formula, symmetry, case, method, electron mobility from full matrix elements [cm²/(V s)]
Cd4BeTe5, I-4, carriers: electrons, "full matrix elements in PBEsol, on HSE06's bands", 1000